Simulation summary

ωB97M-V//ωB97X-D3(BJ) gives the gas-phase ion-pair formation e⁻ + i-C3F7OCH3 → CH3OC(CF3)2⁺ + F⁻ + e⁻ (parent molecule: heptafluoroisopropyl methyl ether) (remark: not checked against measurements) a thermochemical threshold energy at 0 K of 9.50 eV.
r²SCAN-D4//ωB97X-D3(BJ) gives the gas-phase electron-impact dissociative ionization e + TaO(NH$_2$) → Ta(NH$_2$)⁺ + O + 2e (remark: not checked against measurements; a ground state's spin is unsure) a thermochemical threshold energy at 0 K of 14.93 eV.